DFT results

crystal  space group  functional  result
ZrTa(PO<sub>4</sub>)<sub>3</sub>  R3c, No. 161  r2SCAN  O 2p electron count per atom (filled states) 5.0; DOS-weighted average of E − E<sub>VBM</sub> over occupied O 2p states -2.82 eV
Sc<sub>2</sub>CoCuC  P4/mmm, No. 123  r2SCAN  Sc 3d electron count per atom (filled states) 1.9; DOS-weighted average of E − E<sub>F</sub> over occupied Sc 3d states -2.27 eV; Co 3d electron count per atom (filled states) 7.7; DOS-weighted average of E − E<sub>F</sub> over occupied Co 3d states -2.34 eV; Cu 3d electron count per atom (filled states) 9.7; DOS-weighted average of E − E<sub>F</sub> over occupied Cu 3d states -2.96 eV